Calculated properties

pair of bare Cu(111) and, as its reference, amorphous SiO2 with 4.1 OH/nm², initial uptake of Hf(NO3)4 with no inhibitor, precursor at 10 Pa by transition-state theory on optB88-vdW//r2SCAN+rVV10 (no better than guessing on published processes) (remark: r2SCAN+rVV10 missed its lab check on sticking probabilities; first steps on ideal surfaces, not a film's selectivity; one patch of a glass that a learned potential made; the limits are for a further step that takes 1 s or no time; the slab has a lower form; this approach missed its lab check on selectivity; uptake on Cu(111) may be too high) -> lower limit of log10 of the uptake-rate ratio Cu(111)/SiO2 at 150 °C 0.0, upper end of the range of log10(rate on Cu(111) / rate on SiO2) for uptake at 150 °C 1.5